Ag$_{4}$Au$_{3}$ (#12) was studied in PET-OMat-S (machine-learned potential), where its formation enthalpy equals -0.02 eV atom⁻¹.

Al$_{4}$Ni$_{3}$Co$_{3}$Ta$_{2}$ (#139) was studied in GGA-PBEsol, where its formation enthalpy equals -0.50 eV atom⁻¹.

A two-dimensional (2D) nanosheet of ordered PtS$_{0.75}$Se$_{0.75}$Te$_{0.5}$ (#8) (1 layer) was studied in r²SCAN+D3(BJ), where its formation enthalpy equals -0.36 eV atom⁻¹.

SnPtMg$_{2}$ (#123) was studied in vdW-DF2, where its formation enthalpy equals -0.52 eV atom⁻¹.

Within HSE, ordered Mg$_{0.5}$Cd$_{0.25}$Zn$_{0.25}$O (#156) is found to have a formation enthalpy of -1.96 eV atom⁻¹.

CdCu$_{2}$O$_{4}$ (#88) was studied in HSE, where its formation enthalpy equals -0.60 eV atom⁻¹.

La6CuSe5 (C2/m) was studied in HSE (remark: doubtful: it includes the strain energy of another functional's geometry), where its formation enthalpy equals -1.86 eV atom⁻¹.

Within r²SCAN, La2RuIr3 (P63/mmc) is found to have a formation enthalpy of -0.61 eV atom⁻¹.